First-principles data

Within r2SCAN+rVV10, RbLaIn2Br6 (space group R3) is found to have a calculated smallest valence-to-conduction band separation at the same k-point of 3.26 eV.
Tl3NpF7 (space group Cm) was studied in HSE06, where its calculated smallest valence-to-conduction band separation at the same k-point equals 4.08 eV.
Cs2Se2S (space group Cmc21) was studied in HSE06, where its calculated smallest valence-to-conduction band separation at the same k-point equals 2.10 eV and its calculated fundamental gap including spin–orbit effects equals 1.93 eV.
MgMnSnO4 (space group Imma) was studied in HSE06, where its calculated smallest valence-to-conduction band separation at the same k-point equals 2.88 eV and its calculated fundamental gap including spin–orbit effects equals 2.88 eV.
Pb4MgSe5 (space group R-3m) was studied in HSE06, where its calculated smallest valence-to-conduction band separation at the same k-point equals 0.83 eV, its calculated fundamental gap including spin–orbit effects equals 0.23 eV and its calculated smallest direct gap including spin–orbit coupling (SOC) equals 0.31 eV.
LiGe3P3 (space group Pmc2_1) was studied in HSE06, where its calculated smallest valence-to-conduction band separation at the same k-point equals 1.85 eV and its calculated fundamental gap including spin–orbit effects equals 1.48 eV.
Within HSE06, Rb2K2IrO4 (space group C2/m) is found to have a calculated smallest valence-to-conduction band separation at the same k-point of 2.37 eV.
Within HSE06, Mg3ReH7 (space group P6_3/mmc) is found to have a calculated smallest valence-to-conduction band separation at the same k-point of 3.71 eV, a calculated fundamental gap including spin–orbit effects of 3.53 eV and a calculated smallest direct gap including spin–orbit coupling (SOC) of 3.58 eV.
Cd3Sc2Ge3O12 garnet was studied in HSE06, where its calculated smallest valence-to-conduction band separation at the same k-point equals 4.23 eV and its calculated fundamental gap including spin–orbit effects equals 4.17 eV.
Within HSE06, Ba2O(OH)2 (space group C2/m) is found to have a calculated smallest valence-to-conduction band separation at the same k-point of 4.64 eV and a calculated fundamental gap including spin–orbit effects of 4.36 eV.
CsRbPbS2 (space group C2/m) was studied in HSE06, where its calculated smallest valence-to-conduction band separation at the same k-point equals 1.89 eV, its calculated fundamental gap including spin–orbit effects equals 1.53 eV and its calculated smallest direct gap including spin–orbit coupling (SOC) equals 1.84 eV.
Within HSE06, UCl3F (space group C2/m) is found to have a calculated smallest valence-to-conduction band separation at the same k-point of 3.12 eV.
KMgCo2Cl8 (space group P-1) was studied in HSE06, where its calculated smallest valence-to-conduction band separation at the same k-point equals 0.44 eV.
Mg3Nb2O8 (space group C2/m) was studied in HSE06, where its calculated smallest valence-to-conduction band separation at the same k-point equals 6.08 eV and its calculated fundamental gap including spin–orbit effects equals 5.93 eV.
CsNa2BiCl6 (space group R3) was studied in HSE06, where its calculated smallest valence-to-conduction band separation at the same k-point equals 5.18 eV, its calculated fundamental gap including spin–orbit effects equals 3.93 eV and its calculated smallest direct gap including spin–orbit coupling (SOC) equals 3.96 eV.
Within r²SCAN, AgZrVO5 (space group C2/c) is found to have a calculated smallest valence-to-conduction band separation at the same k-point of 2.38 eV.